First-principles data

formula & symmetry & system & theory & result \\
\hline
tetragonal Fe-Ni compound Fe₃Ni₂ & P4/mmm, no. 123 & +1.6% uniaxial strain along [100], other dimensions held & EAM (force field) & strain energy per atom 2.934 meV per atom; uniaxial stress (tension positive) 5.232 GPa \\
ZnTa2O6 & C2 & +1.2% biaxial strain in the (001) plane & PET-MAD-S 1.6 (machine-learned potential) & strain energy per atom 2.674 meV per atom; half-trace of the in-plane stress tensor (compression negative) 2.902 GPa \\
orthorhombic ordered Sr₀.₅Ca₀.₅Y₂O₄ & Amm2, no. 38 & +2.4% biaxial strain in the (001) plane, other dimensions held & PET-OMAD-S (machine-learned potential) & strain energy per atom 13.39 meV per atom; half-trace of the in-plane stress tensor (compression negative) 5.973 GPa \\
orthorhombic lanthanum gold oxide LaAuO₂ & Pnnm, no. 58 & +1.5% biaxial strain in the (010) plane, other dimensions held & optB88-vdW & strain energy per atom 4.857 meV per atom; half-trace of the in-plane stress tensor (compression negative) 2.829 GPa \\